First-principles data

Rb2AgNbS4 in Fddd by r2SCAN+rVV10 → density 3.59 g/cc, energy relative to competing phases -10 meV/atom, cohesive energy of the solid 4.18 eV atom⁻¹